single F adatom on a free-standing MoS₂ (2H) monolayer at 2% biaxial compression by HSE -> q at E_F = E_VBM + E_g/2 0.00 e, maximum stable defect charge q_max 1 e, most negative thermodynamically stable charge -1 e
Al on Ge's site in free-standing monolayer GeSe (puckered) by dielectric-dependent range-separated hybrid r2SCAN -> q at E_F = E_VBM + E_g/2 0.00 e, maximum stable defect charge q_max 1 e, most negative thermodynamically stable charge -1 e
vanadium on In's site in free-standing monolayer InSe by dielectric-dependent range-separated hybrid r2SCAN -> q at E_F = E_VBM + E_g/2 0.00 e, maximum stable defect charge q_max 1 e, most negative thermodynamically stable charge -1 e
Nb on W's site beside O on Se's site in free-standing monolayer 2H-WSe₂ by HSE -> q at E_F = E_VBM + E_g/2 -1 e, maximum stable defect charge q_max 0.00 e, most negative thermodynamically stable charge -1 e
zirconium adatom on a free-standing trigonal-prismatic (2H) MoTe₂ monolayer by rev-vdW-DF2 -> q at E_F = E_VBM + E_g/2 1 e
W_Se defect in a free-standing 2H-MoSe₂ monolayer by r2SCAN+rVV10 -> q at E_F = E_VBM + E_g/2 0.00 e